r2SCAN gives W at the Mo(001)/TiN(001) coincidence interface (one solute atom per 0.79 nm², matched at 8:9 surface cells, rotated by 45°, TiN strained by -0.7% and -0.7%) (remark: this method missed its lab check; an idealized interface, with no sites tried inside the TiN) a Rice-Wang change in the work of separation per solute atom (negative if embrittling) (solute on the TiN fracture surface) of 4.91 eV and a change in the work of separation per area (solute on the TiN fracture surface) of 0.99 J/m².

r2SCAN predicts that Ta-for-Si substitution at the (112)[1-10] symmetric tilt grain boundary in MoSi2 with the C11b structure (one solute atom per 0.82 nm²) (remark: not checked against measurements) has a Rice-Wang change in the work of separation per solute atom (negative if embrittling) (solute left where the cleavage finds it) of 0.66 eV, a change in the work of separation per area (solute left where the cleavage finds it) of 0.13 J/m² and a free-surface segregation energy from a substitutional site in bulk MoSi2 (negative if bound) (solute left where the cleavage finds it) of -1.50 eV.

r2SCAN predicts that C11b-WSi2 (112)[1-10] STGB with interstitial N (one solute atom per 0.82 nm²) (remark: not checked against measurements) has a Rice-Wang change in the work of separation per solute atom (negative if embrittling) (solute at its most stable site on either fracture surface) of -2.05 eV, a change in the work of separation per area (solute at its most stable site on either fracture surface) of -0.40 J/m² and a free-surface segregation energy from an interstitial site in bulk WSi2 (negative if bound) (solute at its most stable site on either fracture surface) of -3.59 eV.

r2SCAN predicts that the Zn-doped Σ17(410)[001] symmetric tilt grain boundary in fcc Cu (one solute atom per 0.79 nm²) (remark: only its sign was checked against measurements) has a Rice-Wang change in the work of separation per solute atom (negative if embrittling) (solute left where the cleavage finds it) of -0.08 eV and a change in the work of separation per area (solute left where the cleavage finds it) of -0.02 J/m².

PBEsol gives Ru at the coincidence-site interface formed by Cu(111) and 3C-SiC(-1-1-1) with C termination (one solute atom per 0.72 nm², matched at 13:9 surface cells, rotated by 13.9°, SiC strained by -1.4% and -1.4%) (remark: the same calculation in r2SCAN missed its lab check; an idealized interface, with no sites tried inside the SiC; includes a transfer of charge that parted faces wouldn't have) a Rice-Wang change in the work of separation per solute atom (negative if embrittling) (solute on the SiC fracture surface) of -0.09 eV.

PBEsol gives substitutional S on Al sites at the RuAl(110)/TiN(111) interface (Ti-terminated TiN) (one solute atom per 1.64 nm², matched at 13:21 surface cells, rotated by 11.3°, TiN strained by 1.7% and -1.2%) (remark: the same calculation in r2SCAN missed its lab check; an idealized interface, with no sites tried inside the TiN; the conductor would break within itself first) a Rice-Wang change in the work of separation per solute atom (negative if embrittling) (solute on the TiN fracture surface) of -0.08 eV.

RPBE predicts that the bcc Mo Σ13 (431)[-111] symmetric tilt grain boundary containing Re (one solute atom per 1.01 nm²) (remark: only its sign in r2SCAN was checked against measurements) has a Rice-Wang change in the work of separation per solute atom (negative if embrittling) (solute at its most stable site on either fracture surface) of 0.23 eV.

PBEsol predicts that Al substituting for Ni at the Σ11 (113)[1-10] symmetric tilt grain boundary in fluorite NiSi2 (one solute atom per 0.72 nm²) (remark: not checked against measurements) has a Rice-Wang change in the work of separation per solute atom (negative if embrittling) (solute left where the cleavage finds it) of -1.34 eV.

r2SCAN gives substitution of Si by C at the coincidence interface formed by the Si-terminated (111) surface of CoSi2 and the (0001) surface of β-Si3N4 (one solute atom per 0.49 nm², matched at 4:1 surface cells, rotated by 0°, Si3N4 strained by -1.2% and -1.2%) (remark: this method missed its lab check; an idealized interface, with no sites tried inside the Si3N4; the fracture surfaces are metastable) a Rice-Wang change in the work of separation per solute atom (negative if embrittling) (solute on the CoSi2 fracture surface) of 0.23 eV and a change in the work of separation per area (solute on the CoSi2 fracture surface) of 0.08 J/m².

PBEsol gives P at the Σ9 symmetric tilt grain boundary with [1-10] tilt axis and (114) habit plane in fcc Rh (one solute atom per 1.23 nm²) (remark: only its sign in r2SCAN was checked against measurements; the fracture surfaces are metastable) a Rice-Wang change in the work of separation per solute atom (negative if embrittling) (solute left where the cleavage finds it) of -0.69 eV.

PBEsol gives S at the Cu(111)/TiN(111) coincidence interface with Ti-terminated TiN (one solute atom per 0.66 nm², matched at 4:3 surface cells, rotated by 30°, TiN strained by -2.4% and -2.4%) (remark: the same calculation in r2SCAN missed its lab check; an idealized interface, with no sites tried inside the TiN; the conductor would break within itself first) a Rice-Wang change in the work of separation per solute atom (negative if embrittling) (solute on the TiN fracture surface) of -2.99 eV.

RPBE gives P substituting for W at the coincidence interface of tetragonal WSi2(110) with Ti-terminated TiN(111) (one solute atom per 0.71 nm², matched at 4:9 surface cells, rotated by 0.2°, TiN strained by 1.2% and 0.4%) (remark: the same calculation in r2SCAN missed its lab check; an idealized interface, with no sites tried inside the TiN; the conductor would break within itself first) a Rice-Wang change in the work of separation per solute atom (negative if embrittling) (solute on the TiN fracture surface) of -2.56 eV.

PBEsol gives interstitial O at the coincidence interface of B20 CoSi(001) with Ru(0001) (one solute atom per 0.96 nm², matched at 5:15 surface cells, rotated by 11.6°, Ru strained by 2.5% and -1.4%) (remark: the same calculation in r2SCAN missed its lab check; an idealized interface, with no sites tried inside the Ru; the interface was relaxed in a higher electronic state; the conductor would break within itself first) a Rice-Wang change in the work of separation per solute atom (negative if embrittling) (solute on the Ru fracture surface) of -2.49 eV.

RPBE gives the Σ5 (310)[001] symmetric tilt coincidence-site-lattice boundary in CsCl-type NiAl with Ag occupying the Al site (one solute atom per 0.78 nm²) (remark: not checked against measurements) a Rice-Wang change in the work of separation per solute atom (negative if embrittling) (solute at its most stable site on either fracture surface) of -0.61 eV.

RPBE gives chlorine at the coincidence-lattice interface of molybdenum (110) with the tantalum-terminated (0001) face of WC-type TaN (one solute atom per 1.05 nm², matched at 15:14 surface cells, rotated by 0.4°, TaN strained by 1.4% and -0.7%) (remark: the same calculation in r2SCAN missed its lab check; an idealized interface, with no sites tried inside the TaN) a Rice-Wang change in the work of separation per solute atom (negative if embrittling) (solute on the Mo fracture surface) of -5.51 eV.

PBEsol predicts that Cl substituting for Al at the metastable form of the coincidence interface of Al3Sc(111) with N-terminated wurtzite AlN(000-1) (one solute atom per 1.16 nm², matched at 4:13 surface cells, rotated by 13.9°, AlN strained by 3.2% and 3.2%) (remark: the same calculation in r2SCAN missed its lab check; an idealized interface, with no sites tried inside the AlN; the clean interface may be only metastable; the fracture surfaces are metastable; the conductor would break within itself first) has a Rice-Wang change in the work of separation per solute atom (negative if embrittling) (solute on the Al3Sc fracture surface) of -2.22 eV.